First-principles data

monoclinic Ga2ThI6 (#14) by DFT-HSE06 -> calculated least direct gap 3.11 eV, calculated band gap with spin-orbit coupling 2.91 eV
tetragonal TeO2 (#88) by r2SCAN+rVV10 -> density 4.42 g/cm³, energy above competing phases 135 meV/atom, cohesive energy 3.72 eV/atom; vs observed: TeO2 (P41212): density = 5.9 g/cm³, cohesive energy = 241.8 kcal/mol
trigonal CuBTe2 (#164) by HSE06+D3 -> net moment 0.0 μB/atom
monoclinic Re4BeB4 (#12) by a learned potential, on a structure that the potential relaxed and DFT didn't -> volume by a learned potential, on a structure that it relaxed and DFT didn't 9.68 Å³ per atom, formation energy by a learned potential, on a structure that it relaxed and DFT didn't -0.117 eV per atom, energy above rivals by a learned potential, on a structure that it relaxed and DFT didn't 243 meV per atom
monoclinic Tl2CuVSe4 (#5) by DFT-r2SCAN -> electronic permittivity by r2SCAN 9.34
TiSi2O6 (P43212) by DFT-HSE06 -> calculated least direct gap 6.30 eV, density 2.39 g/cm³, energy above competing phases 37 meV/atom
LaPd4B (P6/mmm), (0001) surface by DFT-r2SCAN -> surface energy 1.3 J/m2
trigonal Sc8ThN9 (#162) by DFT-r2SCAN -> density 5.45 g/cm³, energy above competing phases 66 meV/atom, cohesive energy 6.58 eV/atom, states at Fermi level 0.11 per eV per atom
cubic CoZn3 (#221) by r2SCAN+rVV10 -> net moment 0.0 μB/atom
zeta-V2O5 (C2/m) by DFT-HSE06 -> calculated band gap 2.9 eV; vs observed: V2O5 (Pmmn): band gap = 2.34 eV
triclinic Cu5O5N (#2) by r2SCAN+U+rVV10 -> bulk modulus 64 GPa
orthorhombic Ba2Sr2Ca2H7Cl4F (#25) by DFT-HSE06 -> calculated band gap with spin-orbit coupling 3.48 eV